First-principles data

Li3PO4(101)/cubic GaN(111)A interface
functional: r²SCAN+rVV10
work of separation: 1.75 J/m²
shortest distance across: 1.84 Å
interface dipole: -0.430 eV

F-43m InSb(110) on R-3m RbNdO2(0001), fit 2
functional: r²SCAN+rVV10
work of separation: 0.276 J/m²
shortest distance across: 3.65 Å
interface dipole: 2.13 eV

Mo(100)/NiSi(111) interface, fit 4
functional: r²SCAN+rVV10
work of separation: 4.73 J/m²
shortest distance across: 2.30 Å
contact potential: -0.421 eV

InP(111)B/YSF(0001) interface
functional: r²SCAN+rVV10
work of separation: 0.631 J/m²
shortest distance across: 2.14 Å
interface dipole: -0.502 eV

Ti(0001) coating on LaScO3(001)
functional: r²SCAN+rVV10
remark: this method failed a lab check: a work of adhesion's change between two substrates
work of separation: 2.40 J/m²
work of adhesion (at most twice the metal's surface energy): 2.40 J/m²
contact angle: 90.2 degrees

P63/mmc Ti(10-11) on I-42d AgInS2(103)
functional: r²SCAN+rVV10
remark: this method failed a lab check: work of separation
work of separation: 3.47 J/m²

KF(100)/K2PtS2(011) interface
functional: r²SCAN+rVV10
work of separation: 0.358 J/m²
shortest distance across: 2.75 Å
interface dipole: -0.367 eV

NbRuSb(110)/TiNiSn(110) interface
functional: r²SCAN+rVV10
work of separation: 4.42 J/m²
shortest distance across: 2.53 Å
interface dipole: -0.107 eV

HfSiO4(101)/HfS3(001) interface
functional: r²SCAN+rVV10
work of separation: 0.467 J/m²
shortest distance across: 2.90 Å
interface dipole: 0.717 eV

Fm-3m Ir(111) on Pm-3m TaIr3(111)
functional: r²SCAN+rVV10
work of separation: 6.12 J/m²
shortest distance across: 2.72 Å
contact potential: 0.167 eV

WC(10-10)/TaSb2(20-1) interface
functional: r²SCAN+rVV10
work of separation: 2.20 J/m²
shortest distance across: 2.12 Å
contact potential: 0.674 eV

HgF2(111)/ZrMo2O8(20-1) interface, fit 2
functional: r²SCAN+rVV10
work of separation: 1.30 J/m²
shortest distance across: 2.01 Å
interface dipole: -1.18 eV